Calculations on the gas-phase oxidative addition of H2 to Cu(acac) to form CuH2(acac) (acac: acetylacetonate) with r²SCAN-D4 on a saddle from the learned potential OrbMol-v2 (remark: not checked against measurements; DFT didn't confirm this saddle) yield a transition-state electronic energy relative to the separated reactants (triplet path, step 1 of 2) of 194.8 kJ/mol and a transition-state electronic energy relative to the separated reactants (triplet path, step 2 of 2) of 228.7 kJ/mol.
Calculations on the gas-phase oxidative addition W(CO)5 + N2H4 → W(NH2)2(CO)5 with ωB97M-V on a saddle from the learned potential OrbMol-v2 (remark: not checked against measurements; DFT didn't confirm this saddle) yield a transition-state electronic energy relative to the separated reactants (singlet path) of 160.2 kJ/mol.
With PBE0-D3(BJ) on a saddle from the learned potential OrbMol-v2, we obtain for the gas-phase oxidative addition of HCl to Ni(CO)3 to form NiHCl(CO)3 (remark: not checked against measurements; DFT didn't confirm this saddle) a transition-state electronic energy relative to the separated reactants (singlet path) of 63.8 kJ/mol.
Calculations on the gas-phase oxidative addition CuCp + H2 → CuH2Cp with PBE0-D3(BJ) on a saddle from the learned potential OrbMol-v2 (remark: not checked against measurements; DFT didn't confirm this saddle) yield a transition-state electronic energy relative to the separated reactants (triplet path) of 246.0 kJ/mol.
With PW6B95-D3(BJ) on a saddle from the learned potential OrbMol-v2, we obtain for the gas-phase insertion pathway from NiCl2 + SiH2 to Ni(SiH2Cl)Cl (remark: not checked against measurements; DFT didn't confirm this saddle) a transition-state electronic energy relative to the separated reactants (singlet path) of 49.0 kJ/mol.
With r²SCAN-D4 on a saddle from the learned potential OrbMol-v2, we obtain for the gas-phase oxidative addition of SiH4 to W(CO)5 to form WH(SiH3)(CO)5 (remark: not checked against measurements; DFT didn't confirm this saddle) a transition-state electronic energy relative to the separated reactants (singlet path, step 2 of 2) of -88.0 kJ/mol.
Calculations on the gas-phase oxidative addition Ir(EtCp) + H2 → IrH2(EtCp) with PW6B95-D3(BJ) on a saddle from the learned potential OrbMol-v2 (remark: not checked against measurements; DFT didn't confirm this saddle; strong spin-orbit coupling is left out) yield a transition-state electronic energy relative to the separated reactants (triplet path) of 0.0 kJ/mol.
Calculations on the gas-phase insertion pathway from HfCl4 + SiF2 to Hf(SiClF2)Cl3 with r²SCAN-D4 on a saddle from the learned potential OrbMol-v2 (remark: not checked against measurements; DFT didn't confirm this saddle) yield a transition-state electronic energy relative to the separated reactants (singlet path, step 2 of 2) of -44.9 kJ/mol.
With PW6B95-D3(BJ) on a saddle from the learned potential OrbMol-v2, we obtain for the gas-phase protolysis RhCp(CO)2 + HCl → RhCl(CO)2 + CpH (remark: not checked against measurements; DFT didn't confirm this saddle) a transition-state electronic energy relative to the separated reactants (singlet path) of 85.3 kJ/mol.
Calculations on the gas-phase silylation Pt(MeCp)(CH3)3 + SiH2Cl2 → Pt(SiHCl2)(MeCp)(CH3)2 + CH4 with r²SCAN-D4 on a saddle from the learned potential OrbMol-v2 (remark: not checked against measurements; DFT didn't confirm this saddle) yield a transition-state electronic energy relative to the separated reactants (singlet path, step 1 of 2) of 99.3 kJ/mol.
With PBE0-D3(BJ) on a saddle from the learned potential OrbMol-v2, we obtain for the gas-phase reaction MoOF4 + Si(NH2)3 → MoF4 + Si(O)(NH2)3 (second reactant: a molecular model of a K centre, which is a threefold Si with an unpaired electron; surface modeled: silicon nitride) (remark: not checked against measurements; DFT didn't confirm this saddle) a transition-state electronic energy relative to the separated reactants (doublet path, step 2 of 2) of 94.3 kJ/mol.
Calculations on the gas-phase oxidative addition of N2H4 to MoCl4 to form Mo(NH2)2Cl4 with PW6B95-D3(BJ) on a saddle from the learned potential OrbMol-v2 (remark: not checked against measurements; DFT didn't confirm this saddle) yield a transition-state electronic energy relative to the separated reactants (singlet path, step 2 of 2) of 62.6 kJ/mol.